With PBE, we obtain for Cu2Ba [P6/mmm, no. 191] an atomic volume of 25.1 Å3/atom.